Calculations on a Cr_Zr center in monoclinic ZrO₂ (in its lowest form at each charge) with DD-r2SCAN (remark: not checked against measurements) yield a (-/2-) level relative to the valence band maximum of 4.95 eV, a dε(-1/-2)/dP, referenced to the VBM of 35 meV/GPa and a pressure coefficient of the (-1/-2) transition level relative to the conduction band, as depth below the CBM of -33 meV/GPa.